DFT results

ordered AlSb0.5As0.5 (space group I-42d); DFT-HSE06; calculated minimum direct band gap: 1.82 eV
Al1 Na3 S3 (space group P2_1/c); r2SCAN+rVV10; heat of formation: -1.39 eV atom⁻¹
Al1 Ba1 Si1 (space group P-6m2); DFT-r2SCAN; heat of formation: -0.47 eV atom⁻¹
Mo1 O10 P2 Ti1 (space group P4/n); DFT-r2SCAN; heat of formation: -2.49 eV atom⁻¹
Ga1 La2 Rh2 (space group Immm); DFT-r2SCAN; theoretical density: 8.33 g/cm³; energy above the convex hull of competing phases: 29 meV per atom; E_coh: 5.14 eV atom⁻¹; DOS(EF): 0.68 per eV per atom
tricopper arsenide (Cu3As) (space group P6_3/mmc); DFT-r2SCAN; total magnetic moment per atom: 0.00 μ_B/atom
B1 Ga2 Ir2 (space group Immm); DFT-r2SCAN; total magnetic moment per atom: 0.00 μ_B/atom
NaMgH3 (space group Pnma), element: H, temperature: 600, vacancies: 2; PET-MAD, by classical dynamics; log10 of the H tracer diffusion coefficient (or its upper bound) at 600 K with 2% H vacancies, from MD with a universal interatomic potential: -5.98 cm²/s; log σ_ion (or upper bound) for H from uMLIP MD at T = 600 K and 2% H-site vacancy concentration: -0.78 S/cm; Arrhenius barrier E_act for H diffusion at a vacancy fraction of 2% on H sites, by MD with a universal ML force field: 0.24 eV